compound & symmetry & system & method & result \\
\hline
CdIn₂Ti₂Zr & I4/mmm, no. 139 & - & DFT (PBEsol) & lowest optical phonon at the zone centre (negative if imaginary) 75.51 cm⁻¹ \\
MgMoN₂ & P6₃mc, no. 186 & - & PET-OMat-S (machine-learned potential) & lowest optical phonon at the zone centre (negative if imaginary) -81.07 cm⁻¹ \\
BrCl₂HRb₄ & P2/m, no. 10 & uniaxially strained by -0.5% along [100] & PET-OMAD-S (machine-learned potential) & lowest optical phonon at the zone centre (negative if imaginary) 34.39 cm⁻¹ \\
F₆HgSn & R3̄, no. 148 & fixed HgPbF₆ cell & r2SCAN meta-GGA & lowest optical phonon at the zone centre (negative if imaginary) 85.83 cm⁻¹; mean electronic relative permittivity 2.404; long-wavelength refractive index (mean over directions) 1.550; birefringence (extraordinary less ordinary index) 0.051 \\